[HSE06] S_Se in free-standing monolayer 2H-WSe2 (remark: a lower bound, as the guest's own compounds aren't counted; not checked against measurements): formation energy of the neutral defect (W-rich, S from α-S) = -1.37 eV, formation energy of the neutral defect (Se-rich, S from α-S) = -0.39 eV
[PBE0-D3(BJ)//ωB97X-D3(BJ)] gaseous GaCl(NH2)2, name: diamidochlorogallium: IE_v = 9.32 eV
[TASK on r2SCAN geometries] Ge:Sb (Fd-3m, [Sb] = 6.8×10²⁰ cm⁻³, 1.56% of Ge sites), neutral dopants on a regular lattice, r2SCAN cell of the dopant-free crystal, SOC off, L valley used for the CBM (remark: the same calculation in HSE06 missed its lab check; the band edge that is followed isn't the host's outermost in this method): computed change in the gap between the host-like VBM and CBM on doping = -0.008 eV
[r²SCAN] reduced-density amorphous InGaZnO4 (ρ = 4.75 g cm⁻³), Ga atom (bonded to 5 O; 3.78 Å from the defect) at interstitial H (charge +1; as a hydroxyl; nearest metals Ga at 2.4 Å, In at 2.6 Å, Zn at 2.8 Å, Ga at 3.2 Å and Zn at 3.3 Å) (remark: such values missed their lab check; a learned potential made the glass): ⁷¹Ga QCC (C_Q) = -7.0 MHz, EFG tensor asymmetry = 0.77
[r2SCAN + SOC] CuZr2 (#139), structure optimized with r2SCAN (remark: the lattice has imaginary phonons at 295 K in one or more functionals): ballistic-limit conductance per cross-sectional area, current crossing the (001) plane = 0.352 ×10¹⁵ S/m², ballistic-limit conductance per cross-sectional area, current crossing the (100) plane = 0.508 ×10¹⁵ S/m², ballistic-limit conductance per cross-sectional area, current crossing the (110) plane = 0.491 ×10¹⁵ S/m², ballistic-limit conductance per cross-sectional area, current crossing the (101) plane = 0.499 ×10¹⁵ S/m², ballistic-limit conductance per cross-sectional area, current crossing the (111) plane = 0.491 ×10¹⁵ S/m²
[LDA] Sc/F co-substituted polar orthorhombic Hf0.5Zr0.5O2, Sc at 6.25% of the cation sublattice and F at 3.12% of the anion sublattice, zero external stress, single Hf15Zr15Sc2O62F2 SQS cell, concerted ferroelectric switching via tetragonal geometry (remark: not checked against measurements): ferroelectric switching energy barrier = 58.6 meV per formula unit, energy of the switched state relative to the initial state, with the dopant sites unchanged = 8.0 meV per formula unit, switched charge density along c divided by two (Ps) = 53.8 μC/cm2
[ωB97X-D3(BJ)] gaseous MoMe(CO)2⁺, triplet, cation of: dicarbonyl(methyl)molybdenum: zero-point vibrational energy (ZPVE) = 1.378 eV
[HSE06 on r2SCAN geometries] amorphous In-Ga-Zn-O (In:Ga:Zn = 2:1:2), Ga atom (bonded to 5 O at 1.90 to 1.95 Å), pristine, quenched model 3 (remark: such values missed their lab check; a learned potential made the glass): ⁷¹Ga QCC (C_Q) = 19.7 MHz
[HSE06+rVV10 on r2SCAN+rVV10 geometries] Sb single atom on a free-standing 1H-MoTe2 monolayer with a single O-for-Te substitution in the top Te layer (remark: not checked against measurements; assumes that the spin changes freely): energy barrier for penetration through the sheet from above, measured from the landing site = 1.80 eV, crossing barrier from the lower face to the upper face, with the landed adatom as initial state = 1.61 eV
[RPBE on r2SCAN geometries] NiAl (Pm-3m), Mn on Al's site at the antiphase boundary on (110), with a shift of 1/2[1-11], after sliding sideways from the ideal structure (remark: not checked against measurements): segregation energy at the site closest to the fault plane (negative = bound) = -0.063 eV
[HSE06 (relaxed in HSE06)] single N-for-O substitution in an amorphous oxide with cation composition In:Ga:Zn = 1:2:1, oxygen position formerly bound to gallium (1.84 Å), zinc (1.92 Å) and indium (2.10 Å) (remark: a learned potential made the glass; not checked against measurements, and a related check on crystals missed; one site in one model): transition level ε(+1/0) measured down from the CBM = 1.65 eV, transition level ε(+1/0) measured from the VBM = 1.19 eV
[r²SCAN] Al3Nb (#139), fluorine at an interstitial site (F_i), P_F2 = 1 bar, solid solution only, compounds not considered (remark: not checked against measurements; beyond the dilute limit, so only a formal value): base-10 logarithm of the solid solubility of fluorine at 100 °C in atoms per matrix atom = 5.1, base-10 logarithm of the solid solubility of fluorine at 400 °C in atoms per matrix atom = 1.0, base-10 logarithm of the solid solubility of fluorine at 800 °C in atoms per matrix atom = -0.8
[rev-vdW-DF2] clean Mo(110), band of the symmetric C-H stretch of CH2 bonded to C and S (one mode per cell) at the reacting site after the step EtSH → SEt* + H* (EtSH dissociates at a bond to H), cell covering 1.1 square nanometres (remark: the product may have lower forms): mean length of the bonds involved in the stretch = 1.101 Å
[GGA-PBEsol] β-Si3N4(0001) with surface densities of 6.0 nm⁻² for NH2 and 6.0 nm⁻² for NH, band of the antisymmetric N-H stretch of hydrogen-bonded NH2 bonded to Si (the higher in wavenumber of 2 such; one mode per cell) at the reacting site after the step N-MoF5* + N2H4 → N-MoF4(NHNH2)* + HF (earlier: MoF6 binds at N-H and loses F as HF; one surface proton had also moved), cell covering 1.5 square nanometres (remark: such values missed their lab check in r2SCAN+rVV10; the product may have lower forms): harmonic frequency = 3545 1/cm
[r2SCAN+rVV10] (3-aminopropyl)triethoxysilane adsorbed on amorphous HfO2 with 6.7 OH per nm², adsorbed without dissociation, 0.42/nm² (remark: one small patch, and a learned potential made the glass): adsorption-induced deformation energy of the surface = 0.36 eV, adsorbate contribution to the deformation energy = 0.09 eV, interaction energy between the deformed adsorbate and the deformed surface = -2.59 eV, Ec^nl contribution to E_ads = -0.79 eV
[HSE06 on r2SCAN+rVV10 geometries] substrate-free Hf0.5Zr0.5O2 film with a thickness of 8 cation layers, cut parallel to the (011) plane of the polar Pca21 crystal, 1:1 replacement of O with NH on both faces, 3 per face per 37 Å² cell, Hf and Zr occupying alternate planes, polar along c (remark: not checked against measurements; it may have no barrier to the lower form; sensitive to the arrangement of H; only metastable; the k-mesh can miss a band edge): ionisation energy of the positively polarised face = 4.58 eV, IE of the P⁻ face = 5.40 eV, electron affinity of the positive polar surface = 0.85 eV, EA of the negatively polarized surface = 1.67 eV, computed band gap (counting any surface states) = 3.73 eV
[ωB97M-V//r2SCAN+rVV10] amorphous SiO2 film surface with an areal OH density of 4.1/nm², reaction [C4H9O3P]H* + Mo(NtBu)2(NMe2)2 → [C4H9O3P]Mo(NtBu)2(NMe2)* + HNMe2 (Mo(NtBu)2(NMe2)2 = bis(tert-butylimido)bis(dimethylamido)molybdenum) at a full inhibitor layer of butylphosphonic acid (bound by BuPO3H2 + OH* → PC4H10O3* + H2O; 3.4 per nm²), cell footprint 1.45 nm² (remark: not checked against measurements; one patch of a glass that a learned potential made; the slab has a lower form): ΔE_rxn (separated reactants → adsorbed products) = -1.23 eV, ΔE_rxn (separated reactants → separated products) = -0.78 eV
[LAK ΔSCF on r2SCAN geometries] amorphous In-Ga-Zn-O (In:Ga:Zn = 2:1:1), Zn atom (neighbours O at 1.92, 1.94 and 2.22 Å; H at 1.62 Å; nearest metal Ga at 3.29 Å; 1.62 Å from the defect) at interstitial H (charge -1; as H on metal; nearest metals Zn at 1.6 Å, Ga at 1.8 Å, In at 3.0 Å, In at 3.2 Å and Zn at 3.3 Å) (remark: not checked against measurements; a learned potential made the glass; usually not the lowest form at this charge; without the cell's charged background, about 0.2 eV higher per unit of positive charge): Zn 2p XPS binding energy shift vs. the mean over Zn atoms in the defect-free film = -0.16 eV
[r2SCAN+rVV10] Ru(0001) + 1.0 O nm⁻² (terrace), etch step *Ru + *O → RuO(g) (the Ru is an adatom, and takes O from the terrace), simulation cell with a 1.01 nm² cross-section parallel to the surface (remark: not checked against measurements): energy of reaction to the adsorbed products, desorption energy not included = 0.32 eV
[optB88-vdW//rev-vdW-DF2] atomic bromine adsorbed on Si-terminated NbSi2(10-12) (remark: the same calculation in rev-vdW-DF2 missed its lab check): surface binding energy of the adsorbate, Eb (negative if bound) = -3.22 eV, formation energy ΔEf with respect to gaseous HBr and H2 = -1.59 eV
[ωB97M-V//ωB97X-D3(BJ)] the gas-phase dissociation AsMe3 → AsMe2 + CH3 (remark: not checked against measurements): dissociation energy at 0 K = 2.74 eV
[rev-vdW-DF2 on r2SCAN+rVV10 geometries] hydrogenated amorphous silicon carbonitride (SiCN:H) with 21% H (modelled as Si46N32C26H28), reaction Si-C + HF → Si-F + H-C of one molecule with one Si-C bond, at one 1.91 Å bond picked as typical, with the attacked Si bonded to 2 N and 2 C, and the leaving C to 1 H and 3 Si at angles of 97°, 112° and 127° to the bond (remark: not checked against measurements; the glass is a bond-switching model; this glass's gap and easiest reactions may be those of defects): energy of the unreacted molecule adjacent to the bond vs. the isolated molecule and guest-free glass = -0.55 eV
[scalar-relativistic r2SCAN] Be–N pair (neutral atoms, isolated), state: lowest found, ratio: interaction energy / unscreened nuclear repulsion energy (remark: not checked against measurements): interatomic screening function at 0.05 Å separation = 0.737, interatomic screening function at 0.07 Å separation = 0.665, interatomic screening function at 0.1 Å separation = 0.577, interatomic screening function at 0.125 Å separation = 0.516, interatomic screening function at 0.15 Å separation = 0.462, interatomic screening function at 0.2 Å separation = 0.368
[RPBE//rev-vdW-DF2] PdF4 (Fdd2) (remark: not checked against measurements; counts from a falsely ferromagnetic state of an element): harmonic-phonon reaction free energy for formation from solid Pd and F2 gas (200 °C, 1 bar) = -0.747 eV atom⁻¹, harmonic-phonon reaction free energy for formation from solid Pd and F2 gas (300 °C, 1 bar) = -0.682 eV atom⁻¹, harmonic-phonon reaction free energy for formation from solid Pd and F2 gas (400 °C, 1 bar) = -0.618 eV atom⁻¹